Computed values

Crystal, Symmetry, Method, Average electron effective mass [mₑ]
RbGeF2Cl, "P21/m, No. 11", r2SCAN-L, 1.11